With HSE06 ΔSCF on r2SCAN geometries, we obtain for an O atom (neighbours Zn at 1.89 Å (which has 3 O), Zn at 1.95 Å (5 O), Zn at 1.98 Å (5 O); 3.06 Å from the defect) at interstitial H (charge -1; as H on metal; nearest metals Zn at 1.6 Å, Zn at 1.6 Å, Ga at 3.0 Å, Zn at 3.5 Å and Zn at 3.6 Å) in amorphous Ga-Zn-O with Ga:Zn = 1:2 (remark: not checked against measurements; a learned potential made the glass; usually not the lowest form at this charge; includes a lasting rearrangement of the glass; without the cell's charged background, about 0.2 eV higher per unit of positive charge) a ΔBE(O 1s) relative to the O mean in the defect-free film of -1.06 eV. Calculations on the vapor-phase conversion of IrCl(CO)3 to Ir(N(CH3)2)(CO)3 by protonolysis with HN(CH3)2 (byproduct HCl) with collision-limit rate theory on ωB97M-V//ωB97X-D3(BJ) (remark: this method missed its lab check on rates; no saddle was found, and the real rate may be far lower) yield a log10 of the upper-bound bimolecular rate constant in cm³/(molecule·s) at 100 °C (high-pressure limit) of -25.2, a log10 of the upper-bound bimolecular rate constant in cm³/(molecule·s) at 200 °C (high-pressure limit) of -22.1, a log10 of the upper-bound bimolecular rate constant in cm³/(molecule·s) at 300 °C (high-pressure limit) of -20.1 and a log10 of the upper-bound bimolecular rate constant in cm³/(molecule·s) at 400 °C (high-pressure limit) of -18.7. Calculations on a recoiling Al atom in Al2O3 (corundum structure, bonded to 6 O, 190-atom cell at 0 K, kicked about 3° off [000-1], 61° from pointing at a bonded neighbour, on a line that passes 0.2 Å from the Al atom 3.8 Å ahead, one trajectory after a recoil of 61.6 eV) with r2SCAN molecular dynamics (remark: there may be one vacancy fewer) yield a final N_vac(Al) of 3 and a final N_vac(O) of 0.00. Calculations on HI on Al-terminated RuAl(100) with 5.6 I atoms per nm² preadsorbed (slab cell with a surface area of 1.07 nm²) with RPBE//rev-vdW-DF2 (remark: the same calculation in rev-vdW-DF2 missed its lab check on clean surfaces; an adsorbed state may be short-lived) yield an adsorption energy, with more negative values meaning stronger binding of 0.25 eV. With r2SCAN+rVV10 on rescaled r2SCAN geometries, we obtain for an I interstitial defect in AlTiN2 in I41/amd (kick-out configuration with I on the N site, in equilibrium with 1 bar HI and 1 bar H2, provided no compound precipitates) (remark: not checked against measurements; the small cell strains the interstitial, raising its energy) a common logarithm of the equilibrium I-to-host atom ratio in solid solution at 100 °C of -202.2, a common logarithm of the equilibrium I-to-host atom ratio in solid solution at 400 °C of -114.6 and a common logarithm of the equilibrium I-to-host atom ratio in solid solution at 800 °C of -73.9. With HSE, we obtain for the complex formed by C replacing Si and S replacing O in alpha-quartz silicon(IV) oxide (charge +1, spin 1/2, about C1 symmetry, nucleus: S with 1 Si at 2.09 Å, part of the defect and with the most spin) an e²Qq/h of ³³S of -43.5 MHz, an EFG asymmetry parameter η of 0.75, a site spin magnetisation (Voronoi-cell integration) of 0.880 electrons, a s contribution to the site's PAW-sphere spin magnetisation of 0.014 electrons, a local p-channel spin population (PAW-sphere projection) of 0.518 electrons and an atomic d spin population ρd (PAW sphere) of 0.002 electrons. With r2SCAN+rVV10//rev-vdW-DF2, we obtain for Ni(CH2CHCH2)Cp adsorbed on Ni/Si-terminated NiSi(111) precovered with 5.2 Cl per nm² (slab cell with a surface area of 1.16 nm²) (remark: the same calculation in rev-vdW-DF2 missed its lab check on clean surfaces; the search may have missed a lower arrangement of the layer; it binds differently on the clean surface) a shift in adsorption energy vs. the clean surface (positive if weaker) of 1.42 eV. Calculations on Pca2₁ Hf0.75Zr0.25O2 with 12.5% Ga on cation sites, compensated by vacancies on 3.12% of O sites (fully relaxed Hf21Zr7Ga4O62 supercell, one special quasi-random structure) with DFT-LDA (remark: not checked against measurements) yield an average ion-clamped dielectric constant ε∞ of 5.08. Calculations on a Zn atom (bonded to 4 O; 3.64 Å from the defect) at interstitial H (charge -1; as H on metal; nearest metals Zn at 1.6 Å, Zn at 1.8 Å, Zn at 3.0 Å, Zn at 3.0 Å and Zn at 3.2 Å) in amorphous Ga-Zn-O with Ga:Zn = 1:5 with LAK on r2SCAN geometries (remark: such values missed their lab check; a learned potential made the glass; usually not the lowest form at this charge) yield a ⁶⁷Zn quadrupolar coupling constant C_Q of 6.5 MHz. With r²SCAN, we obtain for an O atom (bonded to 2 In and 2 Zn; 2.85 Å from the defect) at an O vacancy (charge 0; the missing O was bonded to 3 In and 2 Zn; nearest metals Zn at 1.6 Å, In at 1.9 Å, In at 2.4 Å, Zn at 2.4 Å and In at 2.7 Å) in amorphous In-Zn oxide (In:Zn = 1:2) (remark: not checked against measurements; a learned potential made the glass; includes a lasting rearrangement of the glass; with the core hole its sign may differ) an initial-state chemical shift of the O 1s binding energy from its mean in the defect-free film of -0.03 eV and a defect-induced initial-state shift in the O 1s binding energy of the same atom of -0.01 eV. Calculations on the reactant complex of the gas-phase protolysis MoHCp2(OH) + H2O → MoCp2(OH)2 + H2 (singlet) with ωB97X-D3(BJ) yield a H–H distance (bond formed in the reaction) of 3.96 Å and a bond order (Mayer) of the H-H bond created by the reaction of 0.00. Calculations on an ordered monolayer of the carboxylic acid C8H8O2 (R-COOH → RCOO* + H*, R = benzyl, H* on a surface anion) on bare monoclinic WO3(001) (1.84 molecules per nm², 1 per cell) with rev-vdW-DF2 (remark: protons moved, so the layer isn't quite the equation's product) yield a mean number of surface anchoring bonds of 1 per molecule and a d(O_mol–W_surf) of 2.21 Å.